compound  space group  system  functional  remark  result
MgCd2HgS4  I-42m  +1% biaxial strain in the (001) plane  DFT-PBEsol  doubtful  average ε∞ 6.316; long-wavelength index of refraction (isotropic average) 2.513
Cs2K2OAt2  I4/mmm, no. 139  -  SG4  doubtful  average ε∞ 3.368; long-wavelength index of refraction (isotropic average) 1.835
Ca4Ga6O13  I-43m, no. 217  -  DFT-r2SCAN  -  average ε∞ 2.887; long-wavelength index of refraction (isotropic average) 1.699; refractive index difference ne − no 0.000
Mg4Bi2AsPO12  Amm2  -  DFT-PBEsol  -  average ε∞ 3.643; long-wavelength index of refraction (isotropic average) 1.909